1. Fe2Co (Fmmm), (100) surface, 4.3 Å film: GGA-PBE density of states within about 0.2 eV of the Fermi level 1.317 states/eV per atom, spin polarisation near the Fermi level -77.86 %, largest spin moment on one atom 2.960 μB
2. K2NiF4-type Sr₂CrO₄ (001) surface, 19.1 Å thin film: GGA-PBEsol density of states within about 0.2 eV of the Fermi level 0.411 states/eV per atom, spin polarisation near the Fermi level 95.60 %, largest spin moment on one atom 1.767 μB
3. AgTaS₃ (110) surface (Cmcm), 13.0 Å thin film: GGA-PBEsol density of states within about 0.2 eV of the Fermi level 0.057 states/eV per atom
4. PdSn₄ (110) surface (Ccce), 8.6 Å thin film: r²SCAN density of states within about 0.2 eV of the Fermi level 0.428 states/eV per atom
5. NiAs-type IrSn (101̄0) surface, 6.9 Å thin film: GGA-PBE density of states within about 0.2 eV of the Fermi level 0.475 states/eV per atom
6. ordered Sn₀.₅Ge₀.₅ (Pmma): GGA-PBEsol density of states within about 0.2 eV of the Fermi level 0.093 states/eV per atom
7. Zr₂CSn MAX phase (112̄0) surface, 6.7 Å thin film: GGA-PBEsol density of states within about 0.2 eV of the Fermi level 0.687 states/eV per atom
8. InAlNSb (P3m1), (11-20) surface, 5.8 Å film: GGA-PBEsol (remark: doubtful) density of states within about 0.2 eV of the Fermi level 0.105 states/eV per atom
9. Sr₂LaTaAs₄ (C2/m): revPBE density of states within about 0.2 eV of the Fermi level 0.200 states/eV per atom
10. PtAg (112̄0) surface (P6̄m2), 8.4 Å thin film: GGA-PBE density of states within about 0.2 eV of the Fermi level 0.662 states/eV per atom
11. CuSn₃O₄ (I4mm), 2D sheet, layer count 2: rev-vdW-DF2 density of states within about 0.2 eV of the Fermi level 0.249 states/eV per atom, spin polarisation near the Fermi level 12.59 %, largest spin moment on one atom 0.283 μB
12. CoSe (P6₃/mmc): GGA-PBEsol density of states within about 0.2 eV of the Fermi level 0.921 states/eV per atom
13. B20 RhSn (001) surface, 10.3 Å thin film: optB88-vdW density of states within about 0.2 eV of the Fermi level 0.531 states/eV per atom
14. PbPd2As2 (P4/nmm), (100) surface, 8.8 Å film: GGA-PBEsol density of states within about 0.2 eV of the Fermi level 0.548 states/eV per atom
15. ordered PtGe₀.₅Si₀.₅ (100) surface (Pmn2₁), 5.5 Å thin film: GGA-PBEsol density of states within about 0.2 eV of the Fermi level 0.472 states/eV per atom
16. pyrite-type PtBi₂ (001) surface, 13.4 Å thin film: GGA-PBEsol density of states within about 0.2 eV of the Fermi level 0.392 states/eV per atom
17. ordered NiGe₀.₅Si₀.₅ (001) surface (P2₁/m), 17.0 Å thin film: rev-vdW-DF2 density of states within about 0.2 eV of the Fermi level 0.348 states/eV per atom
18. Fe₄Co, (100)-oriented slab, roughly 11 Å in thickness, corresponding to a {211} face of the cubic parent: revPBE density of states within about 0.2 eV of the Fermi level 0.754 states/eV per atom, spin polarisation near the Fermi level -19.63 %, largest spin moment on one atom 2.726 μB
19. Mo₃ReS₈ (Cm), 2D sheet, 1L nanosheet: PBE+D3(BJ) density of states within about 0.2 eV of the Fermi level 0.286 states/eV per atom
20. Ag, (111) film, about 9 Å thick, with Cu for the outermost Ag: WC density of states within about 0.2 eV of the Fermi level 0.303 states/eV per atom
21. IrCuAl₂, (110)-oriented slab, ≈8 Å thick, Al → Pt substitution at the outermost Al sites: GGA-PBE density of states within about 0.2 eV of the Fermi level 0.628 states/eV per atom
22. Zn3Ge (I4/mmm), (100) surface, 6.0 Å film: GGA-PBE (remark: doubtful) density of states within about 0.2 eV of the Fermi level 0.382 states/eV per atom
23. AlSb (100) surface (I4̄m2), 8.2 Å thin film: GGA-PBE density of states within about 0.2 eV of the Fermi level 0.477 states/eV per atom
24. Ni₃Zn₂Ga (110) surface (P4/mmm), 3.9 Å thin film: GGA-PBE density of states within about 0.2 eV of the Fermi level 0.657 states/eV per atom
25. Zr₃CN₂ (001) surface (I4/mmm), 13.8 Å thin film: GGA-PBE density of states within about 0.2 eV of the Fermi level 0.266 states/eV per atom
26. RuCuAl2 (P4/mmm), (110) surface, 6.4 Å film: LDA density of states within about 0.2 eV of the Fermi level 0.435 states/eV per atom
27. GdNiSi (P4/nmm), (100) surface, 8.0 Å film: GGA-PBEsol (remark: doubtful) density of states within about 0.2 eV of the Fermi level 0.944 states/eV per atom, spin polarisation near the Fermi level 2.73 %
28. Rh, (110) film, about 8 Å thick, with Cu for the outermost Rh: GGA-PBE density of states within about 0.2 eV of the Fermi level 1.401 states/eV per atom
29. CrB-type VB: GGA-PBE density of states within about 0.2 eV of the Fermi level 0.308 states/eV per atom, mean Fermi velocity 3.860 10⁵ m/s
30. TaAl (R3̄m): GGA-PBEsol density of states within about 0.2 eV of the Fermi level 0.649 states/eV per atom, mean Fermi velocity 4.728 10⁵ m/s
31. Pd₂InSb (100) surface (Pmma), 10.5 Å thin film: r²SCAN density of states within about 0.2 eV of the Fermi level 0.312 states/eV per atom
32. NiCu₂, (111)-oriented slab, ≈13 Å thick, Cu → Ta substitution at the outermost Cu sites: GGA-PBE density of states within about 0.2 eV of the Fermi level 0.867 states/eV per atom, spin polarisation near the Fermi level 14.96 %, largest spin moment on one atom 0.392 μB